Simulation summary

crystal & space group & system & theory & strain energy per atom [meV atom⁻¹] & stress in shear [GPa] \\
\hline
Cu2ZnGeS3Te & Cm & +1.5% shear strain between [001] and [010] & DFT (r2SCAN) & 0.549 & 0.576 \\